| Compound | Case | Theory | Remark | Result |
|---|---|---|---|---|
| H_i close to the Si(001)–HfO2 boundary | 0.2 Å into the Si from interface 1, the upper (001) face of Si against HfO2, bonded to 1 O at charge +1, bonded to 2 Hf at charge -1 | HSE06 | one site in one model; one charge is only metastable; its rebonding leaves an atom further out short of a bond; its depth differs with its charge; this method missed its lab check; includes rebonding | offset ΔQ of the potential energy minima in the configuration coordinate diagram, +1/0 10.7 amu^½ Å |
| MgZnO2:Ce (space group Pmc2₁) with Ce substituting 6.25% of Zn, [Ce_Zn] = 1.3×10²¹ cm⁻³ | periodically doped ordered alloy, neutral impurities, r2SCAN cell parameters from before doping, excluding SOC | r2SCAN | not checked against measurements; dopant states pin the Fermi level, so the carrier count is an estimate | cerium character of the conduction band edge 3.5 %; exchange splitting of the conduction band minimum (minority minus majority spin) 0.017 eV |